First-principles data

Zn_Al point defect close to the interface of amorphous Al₂O₃ on amorphous InGa₃Zn₂O₈, site in the amorphous Al₂O₃ film, 0.7 Å off interface 1, CN = 6 (O)
functional: HSE06
remark: one site in one model
spin-only total magnetic moment of the supercell, charge state +1: 0.00 μB
nearest-neighbor distance of the Zn atom, to O, charge state +1: 1.917 Å
q_IAO(Zn), charge state +1: 1.56 e

amorphous In-Zn mixed oxide with a molar In-to-Zn ratio of 1:2, O atom (of those within 4 Å) whose 1s level changes most at an O vacancy (charge +2)
functional: LAK on r2SCAN geometries
remark: such values missed their lab check; a learned potential made the glass; some sites aren't minima in HSE06; some sites include a lasting rearrangement of the glass
site-averaged magnitude of C_Q for ¹⁷O coordinated to 1 In and 3 Zn (10 sites): 2.68 MHz
mean abs(C_Q) of ¹⁷O over 5 sites coordinated by 4 Zn: 2.88 MHz

monoclinic ZrO2 (space group P21/c), Ta on Zr's site next to interstitial H, charge 0, atom: Ta with 1 H at 1.75 Å and 7 O at 1.96 to 2.31 Å, part of the defect
functional: r2SCAN
net Bader charge on Ta in the ground state: 2.77 e

clean m-HfO₂(1̄11), C atom (in C3H5O2; bonded to 2 H and 2 C) of reacted EtCOOH (split into C3H5O2 (on Hf) and H (on O)), surface coverage 0.76 nm⁻²
functional: HSE06 ΔSCF on r2SCAN+rVV10 geometries
remark: its lab check passed, but had no case like this; other products may be lower
C 1s core ionization energy (relative to the vacuum level of the surface with no adsorbate, calibrated using one experimental peak): 290.54 eV

sapphire (aluminum oxide), iron in an interstitial position, q = +1, S = 3/2, without phonon–carrier scattering, n_def = 1×10²⁰ cm⁻³
functional: PBEsol (partly with r2SCAN force constants) + T-matrix and Boltzmann transport
remark: the same calculation in r2SCAN missed its lab check on dopants that give free carriers; the defect's scattering is probably a little low; leaves out scattering by the defect's spin or reorientation; sensitive to a small gap between the defect's levels
lattice thermal conductivity perpendicular to the c axis at 300 K: 25.9 W/m·K
κL ∥ c at 300 K: 26.7 W/m·K

tetragonal rutile stannic oxide, nitrogen-nitrogen pair (N_{O}–N_{O}), charge 0, spin 1, about C2h symmetry, nucleus: O with 3 Sn at 2.04 to 2.08 Å, 2.66 Å from the atom with the most spin, mean of 2 alike
functional: HSE06
oxygen-17 hyperfine interaction tensor eigenvalue closest to zero: 1.68 MHz
principal component of A(¹⁷O) with the second-largest magnitude: 3.21 MHz
¹⁷O principal hyperfine coupling constant (largest in magnitude): 3.69 MHz
core-polarization contribution to the ¹⁷O isotropic hyperfine coupling constant: 0.07 MHz

orthorhombic ordered Mg₀.₅Zn₀.₅O (space group Pmc2₁), sodium substituting for magnesium, atomically ordered alloy
functional: r2SCAN with HSE06 band edges + a polaron self-interaction correction
remark: the host's gap may be too narrow; this method missed its lab check
charge-state transition level (-/0) referenced to the VBM: 1.18 eV
charge-state transition level (-/0) under the CBM: 2.69 eV

B1 magnesia, boron-boron pair (B_{Mg}–B_{Mg}), charge +2, Ci symmetry, local vibrational mode: the 6th highest of 8, mostly of atoms other than the defect's B and B
functional: r2SCAN
E_kin(atom)/E_kin(mode) for the other of the two B atoms in the defect: 0.03
fractional contribution of one of the defect's two boron atoms to the kinetic energy of the mode: 0.03

gaseous BF2(NH3), name: amminedifluoroboron
functional: binary-encounter-Bethe (BEB) theory on G0W0 levels//ωB97X-D3(BJ)
remark: not checked against measurements
total electron-impact ionization cross section Q_ion(50 eV): 6.45 Å²
total electron-impact ionization cross section Q_ion(70 eV): 7.24 Å²
total electron-impact ionization cross section Q_ion(100 eV): 7.43 Å²
total electron-impact ionization cross section Q_ion(200 eV): 6.42 Å²
total electron-impact ionization cross section Q_ion(500 eV): 4.06 Å²
total electron-impact ionization cross section Q_ion(1000 eV): 2.54 Å²

AlClI(ads) → AlI(ads) + Cl(ads) on Al-terminated NiAl(100)
functional: RPBE//rev-vdW-DF2
Ea from the adsorbed reactant: 0.20 eV

fluorinated β-Ga₂O₃(010) with 11.6 F/nm², reaction Ga(CF3COO)2* + F* + CF3COOH(g) → Ga(CF3COO)3* + HF(g) at a top Ga atom (originally bonded to 3 F and 2 O), 1.37 nm² supercell
functional: ωB97M-V//r2SCAN+rVV10
remark: not checked against measurements; a state may be metastable; the surface is metastable, as it has a lower form
reaction energy of the ligand's uptake: 0.23 eV

reaction Cu(hfac)(vtms)* → Cu(hfac)* + vtms* on Al-terminated θ-CuAl2(001) precovered with 21.9 Cu per nm², 1.83 nm² cell, hfac: hexafluoroacetylacetonate, vtms: vinyltrimethylsilane, SiC5H12
functional: optB88-vdW//rev-vdW-DF2
remark: the same calculation in rev-vdW-DF2 missed its lab check on clean surfaces' barriers; the surface itself rearranges; counts from the reactant's rearranged layer; the layer is metastable
ETS − E(gas-phase reactant): -2.13 eV